Computed values

Calculations on SrPtAl2Si in I4mm, no. 107 with DFT (PBEsol) yield a lowest optical phonon frequency at Γ (imaginary shown as negative) of 116.0 cm-1.